Simulation summary

r²SCAN+rVV10 gives neutral hydrogen in an interstitial position in V$_2$NbMoTe$_8$ [Pmm2, orthorhombic] (24-atom cell, from the pure elements) an E$_f$ of -0.44 eV. HSE06 hybrid DFT predicts that the (10-10) surface of CaCuSn [P-62m] (6.4 Å film) has an electron work function of 2.89 eV. DFT (PBEsol) predicts that the (11-20) surface of TaVN [P3m1] (4.5 Å film) has an electron work function of 3.69 eV. MACE-MPA-0 (machine-learned potential) predicts that a neutral indium self-interstitial in Au$_9$AgIn$_2$ [P4/mmm, tetragonal] (24-atom cell, from the pure elements) has an E$_f$ of 3.10 eV. r²SCAN+SOC predicts that Ti$_2$TaMo$_6$ [C2/m, monoclinic] has an average DOS within approximately ±0.2 eV of the Fermi level of 0.834 states/eV per atom. PET-MAD-S 1.6 (machine-learned potential) predicts that Y$_2$Au$_2$ZnHg$_2$ [Cm, monoclinic] has a V/N of 21.7 Å³/atom. HLE17 predicts that Na$_2$Ta$_2$SeS$_3$ [P3m1, trigonal] has a theoretical minimum direct band gap of 1.135 eV. r2SCAN meta-GGA gives the (11$\bar{2}$0) facet of NaAg$_2$TlSe$_2$ [P$\bar{3}$m1, trigonal] (11.1 Å film) an ionisation energy of 4.75 eV. r2SCAN meta-GGA predicts that the (11-20) surface of ScTaN2 [P63/mmc] (4.6 Å film) has an average DOS within approximately ±0.2 eV of the Fermi level of 0.421 states/eV per atom. PET-OMat-S (machine-learned potential) predicts that a neutral palladium self-interstitial in PbPdF$_4$ [I4/mcm, tetragonal] (24-atom cell, from the pure elements) has an E$_f$ of 2.17 eV. HSE06 hybrid DFT predicts that LaZnSi [I41md] (remark: doubtful: it includes the strain energy of another functional's geometry) has a formation energy from the elements of -0.70 eV/atom. AM05 gives Nb$_2$MoSiGe [Pmc2$_1$, orthorhombic] an average DOS within approximately ±0.4 eV of the Fermi level of 0.637 states/eV per atom and an energy of mixing ΔE$_{mix}$ (reference states: Nb$_2$MoSi$_2$ and Nb$_2$MoGe$_2$, both in space group P4/mbm) of 1.014 meV/atom. DFT (PBEsol) predicts that a neutral Se vacancy in a sheet of TeSe2 (36-atom cell, Se-rich) has an E$_f$ of 0.75 eV. r2SCAN meta-GGA predicts that a neutral magnesium-site vacancy in MgAuF$_5$ [P$\bar{1}$, triclinic] (28-atom cell, from the pure elements) has an E$_f$ of 13.00 eV. HSE06 hybrid DFT gives the (0 1 0) facet of Sc$_4$BBr$_3$Cl$_2$ [C2/m, monoclinic] (7.2 Å film) (remark: doubtful) a theoretical minimum direct band gap of 0.423 eV. WC gives a substitutional platinum impurity at the palladium site (next to 10 Pd and 2 Te) in Pd$_7$Te [Fm$\bar{3}$m, cubic] (14.3% Pt) an average DOS within approximately ±0.4 eV of the Fermi level of 1.195 states/eV per atom. DFT (PBEsol) predicts that TaNi$_9$Zn$_2$ [P4/mmm, tetragonal] has a lattice parameter a of 3.571 Å and a length of lattice vector c of 10.57 Å. r2SCAN meta-GGA predicts that CuGaSn [R$\bar{3}$m, rhombohedral] has an average DOS within approximately ±0.2 eV of the Fermi level of 0.343 states/eV per atom. DFT (PBEsol) gives V$_4$MoCr$_3$ [Pmmm, orthorhombic] an average DOS within approximately ±0.4 eV of the Fermi level of 0.954 states/eV per atom. DFT (PBEsol) gives a neutral astatine self-interstitial in RaCoO$_6$At [P312, trigonal] (27-atom cell) (remark: doubtful: the moment doesn't fit the electron count, so bands are partly filled on this k-mesh) a theoretical E$_{LUMO}$ − E$_{HOMO}$ of 0.000 eV. HSE06 hybrid DFT gives NiF$_3$ [R$\bar{3}$, rhombohedral] a total magnetic moment per atom of 0.25 μB per atom. r2SCAN meta-GGA gives the (010) surface of ZrTaC2 [C2/m] (8.0 Å film) a surface energy γ of 3.40 J/m2. PET-OMat-S (machine-learned potential) predicts that TaRh$_2$Ga [P4/mmm, tetragonal] has a shear modulus (VRH average) of 89.46 GPa, a Young's modulus (Voigt–Reuss–Hill average) of 234.8 GPa, an elastic tensor component C$_{11}$ of 342.3 GPa, an elastic tensor component C$_{12}$ of 129.6 GPa, an elastic tensor component C$_{13}$ of 158.0 GPa and an elastic tensor component C$_{33}$ of 303.8 GPa. N12 predicts that the (001) surface of Al2VO5 [Cmcm] (9.6 Å film) has a total magnetic moment per atom of 0.12 μB per atom. GW (G0W0@PBEsol) gives Sr$_3$CoC$_3$PN$_2$ [Pm, monoclinic] a theoretical band gap of 1.20 eV. DFT (PBEsol) predicts that a substitutional cadmium impurity at the palladium site (next to 7 Ga, 1 Hf and 6 Pd) in HfPd$_3$Ga$_2$ [P$\bar{3}$m1, trigonal] (1 in 18) has a ΔE$_{sub}$ of 1.46 eV. r2SCAN meta-GGA gives the (1 0 0) facet of TaNb$_2$Al$_9$ [C2/m, monoclinic] (8.6 Å film) an average distance from each atom to its closest neighbor of 2.686 Å, a film thickness measured between the outermost atomic centers of 7.403 Å and a smallest interatomic separation of 2.624 Å. DFT (PBEsol) gives the (100) surface of CuIn2PSe2 [I-4m2] (8.2 Å film) an electron affinity of 4.44 eV. r²SCAN+D3(BJ) predicts that a two-dimensional crystal of Hf$_3$Ta$_2$S$_2$Se$_8$ [Cm, monoclinic] (1 layer) has a cleaving energy of 0.38 J/m2. r2SCAN meta-GGA predicts that As substituting for Se (next to 1 Cu, 2 Mn and 1 Rh) in CuMnRhSe4 [Imma] (1 in 16) (remark: not the ground state) has a lattice parameter a of 7.227 Å, a length of lattice vector b of 7.403 Å, a length of lattice vector c of 10.31 Å, an average of the 4 shortest interatomic distances from the doping site of 2.453 Å and a ΔV$_{atom}$/V$_{atom}$ of -0.482 %. HISS predicts that the (10-10) surface of Ti2CoGa3 [P63/mmc] (13.0 Å film) has a total magnetic moment per atom of 0.63 μB per atom. DFT-LDA gives a substitutional antimony impurity at the selenium site (site 2 of 3) in Ge$_4$SSe$_3$ [Pc, monoclinic] (1 in 12) (remark: doubtful: it includes the strain energy of another functional's geometry) a ΔE$_{sub}$ of 1.40 eV.